{"formula": "trigonal ScCsGeBr6", "sg": "P312", "case": "(11-20) facet, 7.0 Å slab", "xc": "r²SCAN", "VBM depth below vacuum [eV]": 6.97}
{"formula": "orthorhombic Al2PAs", "sg": "Pmn21", "case": "(100) facet, 5.9 Å slab", "xc": "HSE06", "VBM depth below vacuum [eV]": 6.12}
{"formula": "rhombohedral Al5PAsSb3", "sg": "R3m", "case": "(11-20) facet, 6.3 Å slab", "xc": "r²SCAN", "VBM depth below vacuum [eV]": 5.30}
{"formula": "SrAlSiH", "sg": "P3m1", "case": "(11-20) surface, 4.2 Å film", "xc": "HLE17", "VBM depth below vacuum [eV]": 4.45}
{"formula": "triclinic CsS3", "sg": "P-1", "case": "(010) facet, 9.1 Å slab", "xc": "PBEsol", "VBM depth below vacuum [eV]": 4.24}
{"formula": "Cs3Rb3Bi2", "sg": "P3m1", "case": "(11-20) surface, 16.1 Å film", "xc": "HSE06", "VBM depth below vacuum [eV]": 2.33}
{"formula": "orthorhombic AcBr2I", "sg": "Cmcm", "case": "(001) facet, 9.5 Å slab", "xc": "r²SCAN", "VBM depth below vacuum [eV]": 6.95}
{"formula": "InP", "case": "(100) film, about 14 Å thick", "xc": "PBEsol", "VBM depth below vacuum [eV]": 5.28}
{"formula": "monoclinic Zn3SSe2", "sg": "Cc", "case": "(010) facet, 5.9 Å slab", "xc": "LDA", "VBM depth below vacuum [eV]": 5.98}
{"formula": "WSTe", "case": "neutral v(W) center (12-fold site) in a sheet, supercell of 36 atoms", "xc": "HISS", "VBM depth below vacuum [eV]": 5.37}
{"formula": "monoclinic ZnRb2AsH", "sg": "P21/m", "case": "(010) facet, 8.4 Å slab", "xc": "r²SCAN+SOC", "VBM depth below vacuum [eV]": 2.44}
{"formula": "ScLuS2Br2", "case": "Te(Br) center (next to 2 Lu) in a sheet, substitution level 1/12", "xc": "PBEsol", "remark": "doubtful", "VBM depth below vacuum [eV]": 6.15}
{"formula": "α-Ga2O3", "case": "(11-20) facet, 5.0 Å slab", "xc": "PBEsol", "VBM depth below vacuum [eV]": 6.96}
{"formula": "KClF2", "sg": "R-3m", "case": "(11-20) surface, 10.8 Å film", "xc": "r²SCAN", "VBM depth below vacuum [eV]": 6.67}
{"formula": "anatase HfO2", "sg": "I41/amd", "case": "(110) surface, 5.6 Å film", "xc": "r²SCAN", "VBM depth below vacuum [eV]": 6.99}
{"formula": "orthorhombic CdMg2S3", "sg": "Fdd2", "case": "(010) facet, 6.0 Å slab", "xc": "HSE06", "VBM depth below vacuum [eV]": 6.71}
{"formula": "monoclinic Sc2Te3", "sg": "P21/m", "case": "(010) facet, 10.1 Å slab", "xc": "PBEsol", "VBM depth below vacuum [eV]": 5.15}
{"formula": "YBr3", "case": "neutral Br(Y) center in a sheet, supercell of 32 atoms", "xc": "HSE06", "VBM depth below vacuum [eV]": 7.51}
{"formula": "monoclinic Sn3Se4", "sg": "C2/m", "case": "(001) facet, 6.2 Å slab", "xc": "PBEsol", "VBM depth below vacuum [eV]": 4.80}
{"formula": "HgSbAs", "sg": "P3m1", "case": "(11-20) surface, 9.9 Å film", "xc": "r²SCAN", "VBM depth below vacuum [eV]": 4.58}
{"formula": "orthorhombic VCs3O2S2", "sg": "Imm2", "case": "(100) facet, 6.5 Å slab", "xc": "PBEsol", "VBM depth below vacuum [eV]": 3.92}
{"formula": "CaTiF6", "sg": "C2/m", "case": "(100) surface, 12.3 Å film", "xc": "r²SCAN+rVV10", "VBM depth below vacuum [eV]": 9.68}
{"formula": "tetragonal BaLi2GeO4", "sg": "I-42m", "case": "(100) facet, 8.1 Å slab", "xc": "HSE06", "VBM depth below vacuum [eV]": 6.92}
{"formula": "orthorhombic SnRbCl3", "sg": "Amm2", "case": "(010) facet, 15.2 Å slab", "xc": "rev-vdW-DF2", "remark": "doubtful: the cells may differ in a second way, such as a distortion that only some of them made, so their differences needn't come from the stated change", "VBM depth below vacuum [eV]": 5.41}
{"formula": "monoclinic TiBr2", "sg": "C2/m", "case": "freestanding sheet, N = 4 layers", "xc": "r²SCAN+rVV10+SOC", "VBM depth below vacuum [eV]": 4.47}
{"formula": "orthorhombic BeSr2P2", "sg": "Cmc21", "case": "(100) facet, 5.9 Å slab", "xc": "PBEsol", "VBM depth below vacuum [eV]": 3.84}
{"formula": "celestite (SrSO4)", "case": "(001) facet, 6.9 Å slab", "xc": "HSE06", "VBM depth below vacuum [eV]": 8.31}
{"formula": "CrInS3", "case": "Cl(S) center (next to 1 Cr and 2 In) in a sheet, substitution level 1/12", "xc": "PBEsol", "remark": "doubtful", "VBM depth below vacuum [eV]": 5.09}
{"formula": "orthorhombic SnSrS2", "sg": "Pmn21", "case": "(100) facet, 10.4 Å slab", "xc": "r²SCAN", "VBM depth below vacuum [eV]": 3.86}
{"formula": "monoclinic Cd2MgO3", "sg": "Cc", "case": "(010) facet, 5.2 Å slab", "xc": "HISS", "VBM depth below vacuum [eV]": 6.93}
{"formula": "monoclinic NbTlOF4", "sg": "C2", "case": "(100) facet, 9.3 Å slab", "xc": "HSE06", "VBM depth below vacuum [eV]": 8.85}
{"formula": "Cs2NbSeCl5", "sg": "I4mm", "case": "(100) surface, 3.6 Å film", "xc": "r²SCAN", "VBM depth below vacuum [eV]": 6.38}